* CdTl₂Te₂ in Cmc2₁: r2SCAN+rVV10 (remark: without LO-TO splitting) top zone-centre optical mode 139 cm^-1